Calculated properties

Q: What does PET-MAD-S 1.6 (machine-learned potential) give for a nanosheet of ordered Hf0.5Ti0.5S3 (-2% equibiaxial in-plane strain)?
A: The energy relative to the unstrained structure is 7.179 meV atom⁻¹ and the avg. in-plane σ_2D (tension > 0) is -2.692 N/m.

Task: estimate the BKS (force field) result for SiO2 (P6522) (+1.5% uniaxial strain along [0001], other dimensions held).
Answer: energy relative to the unstrained structure 2.185 meV atom⁻¹ and axial stress under uniaxial loading (tensile positive) 2.577 GPa

Task: estimate the PBE result for dolomite-type B2O6SnSr (R-3) (+3% (0001) biaxial strain, out-of-plane dimension fixed).
Answer: energy relative to the unstrained structure 18.79 meV atom⁻¹ and average in-plane stress (tensile positive) 8.027 GPa

Task: estimate the PET-OMAD-S (machine-learned potential) result for Al3N6Sc2Y (C2/m) (ε_biax = +1% in the (001) plane).
Answer: energy relative to the unstrained structure 2.900 meV atom⁻¹ and average in-plane stress (tensile positive) 4.378 GPa

Task: estimate the PET-MAD-S 1.6 (machine-learned potential) result for InGaAs2 (P3m1) (-1.5% biaxial strain in the (11-20) plane).
Answer: energy relative to the unstrained structure 4.327 meV atom⁻¹ and average in-plane stress (tensile positive) -1.829 GPa

Task: estimate the MACE-MPA-0 (machine-learned potential) result for LuO7ScSi2 (C2) (ε_biax = -3% in the (001) plane).
Answer: energy relative to the unstrained structure 16.39 meV atom⁻¹ and average in-plane stress (tensile positive) -7.260 GPa

Task: estimate the rigid-ion Morse (force field) result for Ba2O9SrTi3 (Pm) (+1.6% (001) biaxial strain, out-of-plane dimension fixed) (remark: doubtful).
Answer: energy relative to the unstrained structure 6.943 meV atom⁻¹ and average in-plane stress (tensile positive) 5.292 GPa

Task: estimate the SevenNet-0 (machine-learned potential) result for Cd2S2SeZn (P3m1) (ε_biax = +0.75% in the (0001) plane).
Answer: energy relative to the unstrained structure 0.716 meV atom⁻¹ and average in-plane stress (tensile positive) 0.600 GPa

Task: estimate the PET-OMat-S (machine-learned potential) result for triclinic NiO6V2 (uniaxial strain ε = -1% along [001]).
Answer: energy relative to the unstrained structure 0.474 meV atom⁻¹ and axial stress under uniaxial loading (tensile positive) -1.330 GPa

Task: estimate the PET-MAD-S 1.6 (machine-learned potential) result for α-Zr (P63/mmc) (ε_biax = -1.2% in the (0001) plane).
Answer: energy relative to the unstrained structure 3.691 meV atom⁻¹ and average in-plane stress (tensile positive) -2.083 GPa

Task: estimate the PBEsol result for Al2As2GaP (P3m1) (ε_biax = +1% in the (0001) plane).
Answer: energy relative to the unstrained structure 2.219 meV atom⁻¹ and average in-plane stress (tensile positive) 1.649 GPa

Task: estimate the LDA result for ordered Hf0.5Zr0.5O2 (Pc) (+2% (100) biaxial strain, out-of-plane dimension fixed) (remark: doubtful).
Answer: energy relative to the unstrained structure 13.21 meV atom⁻¹

Task: estimate the GFN1-xTB (tight binding) result for Ge2Si (P3m1) (+1.5% [11-20] uniaxial strain, lateral dimensions fixed).
Answer: energy relative to the unstrained structure 2.048 meV atom⁻¹ and axial stress under uniaxial loading (tensile positive) 1.836 GPa

Q: What does Tersoff (force field) give for CSi4 (Cm) (+1% (0001) biaxial strain, out-of-plane dimension fixed)?
A: The energy relative to the unstrained structure is 2.683 meV atom⁻¹ and the average in-plane stress (tensile positive) is 2.665 GPa.

Q: What does MACE-MPA-0 (machine-learned potential) give for In9La11Ni4 (Cmmm) (+3.38% [001]/[010] shear strain)?
A: The energy relative to the unstrained structure is 2.859 meV atom⁻¹ and the shearing stress (τ) is 0.972 GPa.

Task: estimate the PET-MAD-S 1.6 (machine-learned potential) result for tetragonal InLiO2 (ε_biax = +2.4% in the (001) plane).
Answer: energy relative to the unstrained structure 8.246 meV atom⁻¹ and average in-plane stress (tensile positive) 4.856 GPa

Task: estimate the SevenNet-l3i5 (machine-learned potential) result for AuEu2Pt (Fm-3m) (ε_biax = -1.2% in the (001) plane).
Answer: energy relative to the unstrained structure 1.714 meV atom⁻¹ and average in-plane stress (tensile positive) -0.905 GPa

Q: What does PBE give for Ba2O6SnTi (Fm-3m) (ε_biax = +0.8% in the (001) plane)?
A: The energy relative to the unstrained structure is 1.596 meV atom⁻¹ and the average in-plane stress (tensile positive) is 2.213 GPa.

Q: What does PET-OMat-S (machine-learned potential) give for Mn2Ti (P63/mmc) (ε_biax = -2% in the (0001) plane)?
A: The energy relative to the unstrained structure is 9.772 meV atom⁻¹ and the average in-plane stress (tensile positive) is -6.399 GPa.

Q: What does PBEsol give for CrSi2-type HfSn2 (+2.4% (0001) biaxial strain, out-of-plane dimension fixed) (remark: doubtful)?
A: The energy relative to the unstrained structure is 18.21 meV atom⁻¹.

Task: estimate the MACE-MPA-0+D3(BJ) (machine-learned potential) result for CrIn2O6 (P-31m) (uniaxial strain ε = -1.5% along [0001]).
Answer: energy relative to the unstrained structure 1.112 meV atom⁻¹ and axial stress under uniaxial loading (tensile positive) -1.946 GPa

Task: estimate the CHGNet 0.3.0 (machine-learned potential) result for cubic Br3CsPb (Pm-3m) (+3.6% [001]/[110] shear strain).
Answer: energy relative to the unstrained structure 0.280 meV atom⁻¹ and shearing stress (τ) 0.052 GPa

Task: estimate the LDA result for AgBiO2 (C2/m) (uniaxial strain ε = -1.2% along [001]).
Answer: energy relative to the unstrained structure 0.574 meV atom⁻¹ and axial stress under uniaxial loading (tensile positive) -0.904 GPa

Q: What does PBE give for Br10CdCs6Zn (I-42m) (ε_biax = +1% in the (001) plane)?
A: The energy relative to the unstrained structure is 0.176 meV atom⁻¹ and the average in-plane stress (tensile positive) is 0.101 GPa.